Computed values

Calculations on La₂Cu₂Ga(101) (P4/mbm) (7.0 Å film) with N12 yield a surface formation energy of 1.08 J m-2.

Calculations on Nb₈Ir(100) (I4/mmm) (9.7 Å film) with PBEsol yield a surface formation energy of 3.03 J m-2.

With HSE06, we obtain for V₅S₄(101) (I4/m) (5.9 Å film) (remark: doubtful: it includes the strain energy of another functional's geometry) a surface formation energy of 1.59 J m-2.

With r2SCAN, we obtain for Ba₃As(112̄0) (R3̄m) (4.6 Å film) a surface formation energy of 0.41 J m-2.

With optB88-vdW, we obtain for the (10-10) surface of ScPd2Ga (P63/mmc) (3.7 Å film) (remark: doubtful: it includes the strain energy of another functional's geometry) a surface formation energy of 1.77 J m-2.

With LDA, we obtain for the (100) surface of Ga2AlP3 (C2) (5.8 Å film) (remark: doubtful: it includes the strain energy of another functional's geometry) a surface formation energy of 1.11 J m-2.

With r2SCAN, we obtain for the (100) surface of CaFeSn3 (I4mm) (7.1 Å film) (remark: doubtful: it includes the strain energy of another functional's geometry) a surface formation energy of 0.58 J m-2.

Calculations on InAlTe₃(010) (P2₁/c) (8.1 Å film) with PBEsol yield a surface formation energy of 0.20 J m-2.

Calculations on the (001) surface of AuHf (P4/nmm) (18.8 Å film) with PBEsol yield a surface formation energy of 2.51 J m-2.

With PET-MAD-S 1.6 (machine-learned potential), we obtain for CaZnP(001) (C2/m) (18.8 Å film) a surface formation energy of 0.56 J m-2.

Calculations on Hf₃Ti₃Ge₂Si(101̄0) (P6̄2m) (6.0 Å film) with r²SCAN+SOC yield a surface formation energy of 2.37 J m-2.

Calculations on Hf₃Ge₂(101) (P4/mbm) (6.5 Å film) with SevenNet-l3i5 (machine-learned potential) yield a surface formation energy of 1.76 J m-2.